Simulation summary

Formula & Space group & Case & Method & Remark & Result & lab value \\
\hline
Ru(0001), with a quarter layer of O in hcp hollows (2×2) & - & I atom (bonded to Ti) of intact adsorbed TiI4, coverage 0.99 per nm² & PBEsol ΔSCF on r2SCAN+rVV10 geometries & its lab check passed, but had no case like this; partly dissociated, with a bond stretched by over 18%; at best metastable, as a reacted form is lower; a bond of the surface opens & I 3d5/2 BE (vs. E$_{F}$, one-point calibration to experiment) 618.86 eV & - \\
one Co adatom on the Ta(110) surface biaxially compressed by 1.5% & - & - & r2SCAN+rVV10 & functionals disagree on its spin & adatom–Ta bond length (shortest) at the most stable site 2.45 Å; Δz from the clean surface's topmost atom, at the most stable binding site 1.73 Å; q$_{Bader}$ at the most stable adsorption site -0.55 e; abs(μ$_{spin}$) on the adatom (Hirshfeld, lowest site) 1.70 μ_B & - \\
native copper oxide modeled as Cu$_{2}$O(100) with 5.6 bridging OH nm⁻² & - & reaction O-H* + Mo(MeCp)(CO)2(NO) → O-Mo(CO)2(NO)* + MeCpH (Mo(MeCp)(CO)2(NO) = dicarbonyl(methylcyclopentadienyl)(nitrosyl)molybdenum), in-plane cell area 1.43 nm², pressure of the gas 10 Pa & transition-state theory on r2SCAN+rVV10 & this method missed its lab check on sticking probabilities & log₁₀ of the net reaction rate per surface site (s⁻¹) at 150 °C, side reactions ignored -3.9; log₁₀ of the net reaction rate per surface site (s⁻¹) at 250 °C, side reactions ignored -3.5; log₁₀ of the net reaction rate per surface site (s⁻¹) at 350 °C, side reactions ignored -3.2; log₁₀ of the net reaction rate per surface site (s⁻¹) at 450 °C, side reactions ignored -3.0 & - \\
monoclinic HfO$_{2}$ & - & As interstitial defect (As$_\text{i}$) & HSE06 hybrid DFT & a lower state may be missing; an unsure finite-size correction; the host's gap may be too narrow; this method missed its lab check & ε(+5/+3) − E$_{v}$ 1.15 eV; E$_{c}$ − ε(+5/+3) 4.53 eV & - \\
the reaction MoI2* → MoI* + I* on Mo/N-terminated β-Mo2N(001) & - & - & RPBE//rev-vdW-DF2 & the program warned about an electronic state & activation barrier relative to the adsorbed reactant 0.22 eV & - \\
Pb & Fm-3m & (100) surface, unreconstructed surface & DFT (PBEsol) & not checked against measurements & work function Φ 3.87 eV & work function = 4.01 eV ((100) face) \\
InGaZnO$_{4}$ in the amorphous state & - & O atom (neighbours Zn at 2.04 Å (which has 4 O), In at 2.08 Å (4 O), In at 2.29 Å (6 O), In at 2.45 Å (5 O); 2.83 Å from the defect) at an O vacancy holding one H (charge +1; as H on metal; the missing O was bonded to 1 In and 2 Zn; nearest metals Zn at 2.0 Å, In at 2.1 Å, Zn at 2.3 Å, Ga at 2.8 Å and Ga at 3.0 Å) & LAK ΔSCF on r2SCAN geometries & not checked against measurements; a learned potential made the glass; without the cell's charged background, about 0.2 eV higher per unit of positive charge & oxygen 1s core-level binding energy minus its mean value in the film without defects -0.22 eV & - \\
CH$_{3}$CH(CH$_{3}$)NCHCH* → CH$_{3}$C(CH$_{3}$)NCHCH* + H* on the Si-terminated NiSi$_{2}$(111) surface & - & - & harmonic transition-state theory on rev-vdW-DF2 & this method missed its lab check on barriers & lg(k$_{fwd}$/s⁻¹) at 200 °C -0.8; lg(k$_{fwd}$/s⁻¹) at 300 °C 1.6; lg(k$_{fwd}$/s⁻¹) at 400 °C 3.2; base-10 logarithm of the per-site reverse rate constant in s⁻¹ at 300 °C and unit coverages 8.3 & - \\